Formula  Symmetry  System  Method  Remark  Result
chlorinated α-Al2O3(0001) with 5.1 terminal Cl and 5.1 bridging OH per nm²  -  reaction O-H* + ZrCl4 → O-ZrCl3* + HCl (first ligand exchange), 1.37 nm² cell  r2SCAN+rVV10  -  net change over the step in the simulation cell's out-of-plane dipole (positive outwards, initial surface to final surface, any gas-phase product removed) 0.13 e Å
the gas-phase ligand exchange SiH(CH3)3 + SiH3N(CH3)2 → SiH(CH3)2(N(CH3)2) + SiH3CH3  -  -  transition-state theory with Eckart tunneling on ωB97M-V//ωB97X-D3(BJ)  not checked against measurements  log10 of the fraction of collisions leading to reaction at 100 °C (high-pressure limit) -33.3; log10 of the fraction of collisions leading to reaction at 200 °C (high-pressure limit) -27.8; log10 of the fraction of collisions leading to reaction at 300 °C (high-pressure limit) -24.2; log10 of the fraction of collisions leading to reaction at 400 °C (high-pressure limit) -21.7
Pd in place of one Si atom in the top plane of the Si-terminated hexagonal MoSi2(10-11) surface  -  -  RPBE on rescaled rev-vdW-DF2 geometries  the same calculation in rev-vdW-DF2 missed its lab check on pure metals  Pd_Si defect formation energy with chemical potentials from solid Pd and solid Si 0.29 eV; segregation energy relative to the equivalent site 4.5 Å below the surface (negative if this site is favored) -1.10 eV
interstitial Ge in OSG (SiCOH) (a quarter of bridging linkages CH2)  -  charge +1, Fermi level at mid-gap, mean over cells' lowest sites  HSE06 on r2SCAN geometries  not checked against measurements; the glass is a bond-switching model  formation energy with μ_Ge set to the energy of an isolated Ge atom -0.49 eV
sublimation 1/4 Zn4(C5H9O)4(Et)4(s) → ZnC7H14O(g) (C5H9O has SMILES [O-]CC1CCC1)  -  molecular crystal, space group I41/a, 2 formula units per primitive cell  PBE0-D4//rev-vdW-DF2  the same calculation in rev-vdW-DF2 missed its lab check on differences between like compounds  sublimation energy at 0 K without ZPE 162.5 kJ mol⁻¹; sublimation enthalpy ΔH_sub at 298 K 157.9 kJ mol⁻¹
step in which adsorbed TiI4 and adsorbed SiI3 react to give adsorbed TiI3 and adsorbed SiI4 on Si/Ti-terminated Ti5Si3(0001)  -  -  rev-vdW-DF2  this method puts whole depositions too far uphill; the program warned about an electronic state  energy of reaction with all species adsorbed separately 1.35 eV
a-In–Ga–Zn–O with cation ratio In:Ga:Zn = 1:4:1  -  O atom (neighbours Ga at 1.82 Å (which has 4 O), Ga at 1.87 Å (4 O), Ga at 2.19 Å (5 O); 2.62 Å from the defect) at an O vacancy (charge +2; the missing O was bonded to 2 Ga and 1 Zn; nearest metals Ga at 1.6 Å, Ga at 2.4 Å, Zn at 2.7 Å, Ga at 3.0 Å and Ga at 3.5 Å)  HSE06 ΔSCF on r2SCAN geometries  not checked against measurements; a learned potential made the glass; includes a lasting rearrangement of the glass; without the cell's charged background, about 0.2 eV higher per unit of positive charge  O 1s BE shift vs. mean O BE of the defect-free film 0.65 eV
Mg in place of Ti at the (131) twin boundary in C54-phase TiSi2  -  1.37 solute atoms per nm², with a the shortest axis and c the longest  r2SCAN + Landauer transport  this method missed its lab check on pure metals' clean boundaries; may not be converged  solute contribution to the specific grain boundary resistance 0.030 fΩ m²; specific resistance 1.97 fΩ m²; average probability of electron reflection 55.2 %; conductance per area from the Landauer formula 0.2796 ×10¹⁵ S/m²
clean GaSb(110) surface  -  neutral Al atom on Ga's site, 1.58 nm² cell  RPBE//r2SCAN+rVV10  r2SCAN+rVV10 missed its lab check  surface segregation energy from the 6th atomic layer, negative if favorable 0.20 eV; segregation energy from the 6th to the 2nd atomic layer, negative if favorable -0.03 eV; energy change on moving the atom from the sixth layer to the third layer 0.00 eV; segregation energy from the sixth to the fourth atomic layer, negative if favourable 0.00 eV
an extra Ir atom in amorphous Ta3N5  -  charge +1, Fermi level at mid-gap, mean over cells' lowest sites  r2SCAN+rVV10 on r2SCAN geometries  not checked against measurements; a learned potential made the glass  dissolution energy relative to bulk Ir 0.20 eV; formation energy with μ_Ir set to the energy of an isolated Ir atom -7.38 eV
monoclinic HfO2  P21/c  Ti on Hf's site next to Y on Hf's site, charge 0, spin 1/2, about C1 symmetry, nucleus: O with 3 Hf at 2.04 to 2.15 Å, 2.69 Å from the atom with the most spin  PBEsol on HSE06 geometries  a lower, rearranged state exists  isotropic ¹⁷O HFCC -3.30 MHz; ¹⁷O dipolar hyperfine coupling T (A∥ = a_iso + 2T) -8.30 MHz; oxygen-17 quadrupole coupling constant (QCC) -0.47 MHz; spin density integrated over the atom's Voronoi cell 0.052 electrons
amorphous SiO2 of ordinary density, built by bond switching  -  reaction Si-O + HCl → Si-Cl + H-O of one molecule with one Si-O bond, at one 1.64 Å bond picked for a low transition state, with the attacked Si bonded to 4 O, and the leaving O to 2 Si at an angle of 113° to the bond  rev-vdW-DF2 on r2SCAN+rVV10 geometries  barely checked against measurements; the glass is a bond-switching model; probably about 0.2 eV too low, to judge by coupled cluster on molecules  E(TS) − E(free molecule) − E(empty glass) 0.72 eV; reaction barrier measured from the molecule's most stable state beside the bond 0.97 eV
cubic CaF2  -  zinc in an interstitial position (Zn_i), in the lowest form on its migration path  HSE06  not checked against measurements  one third of the trace of the isotropic elastic dipole tensor, Tr(P)/3, in the 0 charge state (positive if the defect expands the lattice) 12.4 eV
a free-standing (001) film of 6 cation layers cut from polar orthorhombic (Pca21) ZrO2  -  polar axis c, 1×2 cell, with 2 × (OH⁻ added on the positive face and H⁺ added on the negative face), doped with 2 Sm for Zr and 1 O vacancy per 53 Å² cell, dopants in the middle layers  one-shot HSE06 on r2SCAN+rVV10 orbitals and geometries  not checked against measurements; the doped film is only metastable; sensitive to the arrangement of H; the k-mesh can miss a band edge; 4f levels left out  ionisation energy E_I on the P+ side 7.29 eV; ionisation energy at the polarisation's negative face 7.79 eV; electron affinity of the positive polar surface 2.12 eV; electron affinity of the negative polar surface 2.62 eV; calculated energy band gap (counting any surface states) 5.17 eV
HCOO(ads) → CO2(ads) + H(ads) on the Rh(100) surface  -  -  harmonic transition-state theory on RPBE//rev-vdW-DF2  -  log10(k_1/s⁻¹), forward step, T = 200 °C 4.6; log10(k_1/s⁻¹), forward step, T = 300 °C 5.9; log10(k_1/s⁻¹), forward step, T = 400 °C 6.9; log10 of the backward rate constant in site⁻¹ s⁻¹ at 300 °C and unit coverages 7.4
non-crystalline In-Zn oxide of metal composition In:Zn = 5:1  -  In atom (bonded to 5 O and 1 H; to 6 O without the defect; 2.40 Å from the defect) at interstitial H (charge -1; as H on metal; nearest metals In at 1.8 Å, In at 2.3 Å, In at 2.4 Å, In at 3.6 Å and In at 3.7 Å)  HSE06 on r2SCAN geometries  such values missed their lab check, which had only other elements; a learned potential made the glass; usually not the lowest form at this charge; includes a lasting rearrangement of the glass  C_Q(¹¹⁵In) -329 MHz
homogeneous gas reaction TaF5 + SiHCl → Ta(SiHClF)F4 (bond insertion)  -  -  ωB97X-D3(BJ)  -  298 K reaction entropy at 1 bar -148.3 J/(mol K); ΔZPE of reaction 10.8 kJ mol⁻¹
a-In–Ga–Zn–O with cation ratio In:Ga:Zn = 4:2:3  -  O atom (bonded to 3 In and 1 Zn; 2.62 Å from the defect) at an O vacancy holding one H (charge -1; as H on metal; the missing O was bonded to 2 In and 1 Ga; nearest metals In at 1.8 Å, In at 1.8 Å, Ga at 2.1 Å, In at 3.1 Å and Ga at 3.2 Å)  r2SCAN  not checked against measurements; a learned potential made the glass; it may ionize in a larger cell; metals trap two of the electrons, and in HSE06 such forms are almost never as stable as charge +1; without the cell's charged background, about 0.2 eV higher per unit of positive charge; with the core hole its sign may differ  initial-state ΔBE(O 1s) vs. the O mean in the defect-free film 0.12 eV; initial-state contribution to the O 1s binding energy shift, referenced to the same atom with no defect present -0.12 eV
wurtzite GaN  P63mc  In on Ga's site next to Sc on Ga's site, charge 0, atom: Sc with 4 N at 2.05 to 2.07 Å, part of the defect  r2SCAN ΔSCF  such values missed their lab check, which had only other elements  Sc 2p XPS chemical shift vs. Sc on the Ga site (q = 0) -0.06 eV; initial-state component of the Sc 2p XPS chemical shift, referenced to scandium substituting for gallium in the 0 charge state -0.06 eV; Sc 2p XPS shift due to final-state effects (referenced to scandium substituting for gallium in the 0 charge state) 0.00 eV
substitutional Zr at a site 2.2 Å below the W(110) surface  -  -  rev-vdW-DF2  this method missed its lab check on pure metals  Zr_W defect formation energy with chemical potentials from solid Zr and solid W -0.05 eV; segregation energy relative to the equivalent site 4.4 Å below the surface (negative if this site is favored) 0.03 eV
a bilayer of MoSiGeN4 (N-Si-N-Mo-N-Ge-N from the bottom) in AbBcBbA BcCaCcB stacking  -  sites lettered from the bottom, anions in capitals  HSE06-D3(BJ) on r2SCAN+rVV10 geometries  not checked against measurements  ΔV (top vacuum − bottom vacuum) -965.8 mV
reaction Ta(NH2)Cp2* → TaCp2(NH)* + H* on N-terminated ε-TaN(10-11)  -  -  harmonic transition-state theory on RPBE//rev-vdW-DF2  -  log10(k_1/s⁻¹), forward step, T = 200 °C 2.3; log10(k_1/s⁻¹), forward step, T = 300 °C 4.4; log10(k_1/s⁻¹), forward step, T = 400 °C 5.8; log10 of the backward rate constant in site⁻¹ s⁻¹ at 300 °C and unit coverages -3.8
reaction Pt(acac)2(g) + 2 Al(CH3)3(g) → Pt(s) + 2 Al(acac)(CH3)2(g) + 1/2 C2H4(g) + CH4(g)  -  acac: acetylacetonate  rev-vdW-DF2  this method missed its lab check, putting depositions too far uphill  reaction energy without zero-point or thermal corrections -5.75 eV; thermodynamic driving force as ΔG of reaction at 200 °C, each gas at 1 bar -5.77 eV; thermodynamic driving force as ΔG of reaction at 300 °C, each gas at 1 bar -5.78 eV; thermodynamic driving force as ΔG of reaction at 400 °C, each gas at 1 bar -5.79 eV
gaseous RhHBrCl3  -  -  r2SCAN-D4//ωB97X-D3(BJ)  the singlet is spin-contaminated, so the true gap may be twice this; a species has a lower, rearranged form  singlet–triplet gap (E_S − E_T) 4.4 kJ mol⁻¹
the aqueous cleavage of the Si-O bond of Si(OH)3-OSi(OSiH3)3 (a cluster model of SiO2) by H3PO4  -  3 further explicit waters, etchant at 1 mol/L, associative path  ωB97M-V/SMD//B3LYP-D4  this method missed its lab check  G(reactant complex) − G(separated reactants) at 25 °C 17.4 kJ mol⁻¹; activation free energy from the separated reactants to the first transition state (Si–O bond formation) at 25 °C 52.3 kJ mol⁻¹; G_rel of the 1st intermediate (adduct, T = 25 °C, referenced to separated reactants) 51.0 kJ mol⁻¹; ΔG(separated reactants → TS2) at 25 °C (H transfer) 61.9 kJ mol⁻¹; free energy of intermediate 2 (an adduct) with respect to the isolated reactants at 25 °C 59.7 kJ mol⁻¹; TS3 free energy vs. free reactants (Si-O bond rupture, 25 °C) 64.2 kJ mol⁻¹
hexagonal TaB2  P6/mmm, No. 191  added Al atom, having taken the site of one B, which it pushed off  r2SCAN  -  magnetic moment on the Al atom 0 μ_B; relaxation volume 22.2 Å^3; closest Al-B contact 1.98 Å
a-In–Ga–Zn–O with cation ratio In:Ga:Zn = 2:1:3  -  O atom (bonded to 1 In and 3 Zn at 1.93 to 2.12 Å), defect-free, quenched sample 6  r2SCAN with semicore states  such values missed their lab check; a learned potential made the glass  ¹⁷O quadrupole coupling C_Q (eQV_zz/h) 1.08 MHz
Mo(110) (clean surface)  -  surface Mo atom (bonded to H and 10 Mo, and to Si of the adsorbate; level with the adsorbate-free surface's top heavy atom; one of 2 alike) beside intact adsorbed SiH3(NEt2), coverage 0.89 per nm²  r2SCAN ΔSCF on r2SCAN+rVV10 geometries  its lab check passed, but had no case like this; at best metastable, as a reacted form is lower  Mo 3d5/2 core-level binding energy relative to E_F (calibrated against one experimental peak) 227.64 eV; E_B(Mo 3d5/2) − E_B(substrate Mo 3d5/2) -0.26 eV; initial-state part of BE(Mo 3d5/2) − BE(substrate Mo 3d5/2) -0.21 eV; core-hole screening contribution to the Mo 3d5/2 BE shift relative to the substrate signal -0.05 eV
the reactant complex of the gas-phase ligand exchange TaH2Cl3 + BH3 → TaH3Cl2 + BH2Cl  -  singlet  ωB97X-D3(BJ)  -  interatomic distance R(Ta-Cl) for the bond cleaved during the reaction 2.29 Å; bond order (Mayer) of the Ta–Cl bond broken on going from reactants to products 1.18; interatomic distance R(B-H) for the bond cleaved during the reaction 1.27 Å; bond order (Mayer) of the B–H bond broken on going from reactants to products 0.60; Ta-H internuclear distance for the bond formed in going from reactants to products 1.99 Å; MBO(Ta–H) for the bond formed during the reaction 0.34
β-Ga2O3  -  selenium dopant on an oxygen site (SeO), charge +1, spin 1/2, on the O site with 3 Ga at a mean 1.91 Å, about C1 symmetry, nucleus: Ga with 5 O at 1.92 to 2.14 Å and 1 Se at 2.40 Å, 2.4 Å from the atom with the most spin  HSE06  this charge is never the stable one  C_Q(⁶⁹Ga) -14.0 MHz; η_EFG 0.68; spin density integrated over the atom's Voronoi cell 0.000 electrons; integrated s spin density inside the atomic PAW sphere -0.002 electrons; N_p↑ − N_p↓ in the atom's PAW sphere -0.003 electrons; d-projected spin magnetization within the atom's PAW sphere 0.001 electrons
excess oxygen atom in a-Ni55W45  -  in one cell, at the most stable site, with nearby atoms W 2.06, W 2.19, W 2.21, W 2.23, W 2.46 Å away  r2SCAN  a most stable site has a host atom moved to another place, and a lower one may have been missed; a learned potential made the glass  lowest of the three O vibrational frequencies with host atoms fixed 277 1/cm; vibrational wavenumber of O in the frozen host (intermediate of three modes) 286 1/cm; oxygen vibrational wavenumber in the fixed host (highest of three modes) 469 1/cm
cubic diamond (C)  -  tin-vacancy complex (VC–SnC), net spin 2 μB at charge 0 and 1 μB at charge -1  DD-r2SCAN  -  acceptor ionization energy (-1/0) 2.41 eV; (-1/0) CTL below the CBM 3.18 eV